DFT results

Task: estimate the mBEEF result for orthorhombic RuAl2 in Fddd (+1.5% strain along the [010] axis, no transverse cell relaxation).
Answer: theoretical smallest direct gap 1.235 eV